DFT results

r²SCAN+SOC run on (110)-oriented HfZr₅In₄ surface in P4/mmm, no. 123, d_slab = 8.8 Å finished: density of states within about 0.2 eV of the Fermi energy = 1.056 states/eV per atom
r2SCAN run on Ba₂CaScTi₂O₉ in P-3m1, no. 164 (remark: doubtful: the cell and its end members may not have kept one structure) finished: energy relative to the composition-weighted average of Ba₃ScTi₂O₉ and Ca₃ScTi₂O₉ in their P-3m1 forms = 8.270 meV/atom
rSCAN run on NaLiTe in Pnma, (010) surface, 11.4 Å film (remark: doubtful: it includes the strain energy of another functional's geometry) finished: surface formation energy = 0.43 J m-2
r2SCAN run on Mg₃ZnC₄N₈ in R-3m, no. 166 (remark: doubtful) finished: harmonic mean of the directional hole effective masses = 0.923 m₀